- AgTe<sub>2</sub>O<sub>5</sub> in C2/c: r2SCAN+D3(BJ) average distance from the Te site to its 3 nearest neighbors 1.908 Å
- HfTiZr2Te8 in C2: r2SCAN+D3(BJ) average distance from the Te site to its 3 nearest neighbors 2.863 Å